ordered In0.4Ga0.4Al0.2P (I-4m2, tetragonal) / r²SCAN / mean electron mass 0.21 m_e
CsK3H4O4 (P1) / PBEsol / mean electron mass 0.42 m_e
RbLi2PSe2S2 (Fmm2, orthorhombic) / vdW-DF-C09 / mean electron mass 0.57 m_e
PbMgZn2Se2Te2 (Cm) / v2-sregTM (remark: doubtful) / mean electron mass 0.67 m_e